orthorhombic HfZrRh (space group Cmcm, #63) / r2SCAN / shear modulus 59.6 GPa / Young's modulus 158 GPa / Poisson ratio 0.32 / density 10.9 g/cm³ / hydrostatic bulk modulus 148 GPa / universal anisotropy index 0.15
tetragonal SrRhIrGe2 (space group P4/nmm, #129) / r2SCAN / absorption of a small sphere in water (400 to 700 nm) 23 μm²/μm³ / absorption of a small sphere in water (700 to 1350 nm) 5.0 μm²/μm³